With GGA-PBEsol, we obtain for Re substituting for Ir in NbIr (P4/mmm) (1 in 16) a density of states within about 0.4 eV of the Fermi level of 0.858 states/eV per atom.
With HSE, we obtain for a neutral O interstitial in Tl2SeI4 (I4/mmm) (28-atom cell, from the pure elements) (remark: doubtful: it includes the strain energy of another functional's geometry) a defect formation energy of -0.64 eV.
With r2SCAN+SOC, we obtain for Mg2YAu2(100) surface (#139) (4.0 Å film) a work function of 3.71 eV.
With MACE-MPA-0+D3(BJ) (machine-learned potential), we obtain for Al3PAs2(010) surface (#44) (6.0 Å film) a surface energy of 0.89 J/m2.